{"compound": "Cu2 Mg11 O13", "space_group": "C2/m", "method": "hybrid DFT (HSE06)", "calculated band gap [eV]": 3.6}
{"compound": "wurtzite HgSe", "experimental value": "HgSe (F-43m): band gap 0.0 eV (zero-gap material)", "method": "r2SCAN+rVV10", "calculated band gap [eV]": 0.0}